rev-vdW-DF2 on r2SCAN+rVV10 geometries run on one CO molecule on suspended monolayer 1H-MoS2 with a vacancy of one Mo atom and all six S atoms bonded to it, chemisorbed (remark: one such state, which may not be the lowest) finished: size of the largest atomic moment that opposes the main one (in its PAW sphere) = 0.34 μB, size of the largest atomic moment (in its PAW sphere) = 0.36 μB